Calculations on adsorbed CH2OH on Ru(10-15) bearing 0.6 preadsorbed 4-isopropyltoluene (p-cymene) molecules per nm² (1.69 nm² cell, cymene: p-cymene) with rev-vdW-DF2 (remark: this method missed its lab check on clean surfaces; the search may have missed a lower arrangement of the layer; the clean surface's cell may differ in width) yield a change in adsorption energy from the clean surface (positive if weaker) of 0.00 eV.

Calculations on Rh(EtCp)(cod) adsorbed on Rh(211) precovered with 1.1 (EtCp) per nm² (1.78 nm² cell, cod: 1,5-cyclooctadiene) with RPBE//rev-vdW-DF2 (remark: the same calculation in rev-vdW-DF2 missed its lab check on clean surfaces; an adsorbate's ring lies on the surface, and has nearly left its metal; an adsorbed state may be short-lived) yield a change in adsorption energy from the clean surface (positive if weaker) of 0.18 eV.

Calculations on AlH3(N(CH3)3) adsorbed on Mo(110) precovered with 2.3 acac per nm² (1.75 nm² cell, acac: acetylacetonate) with r2SCAN+rVV10//rev-vdW-DF2 (remark: the same calculation in rev-vdW-DF2 missed its lab check on clean surfaces; it may split as it lands; an adsorbed state may be short-lived; the layer has a lower arrangement that the search missed; the clean surface's cell may differ in width) yield a change in adsorption energy from the clean surface (positive if weaker) of 0.44 eV.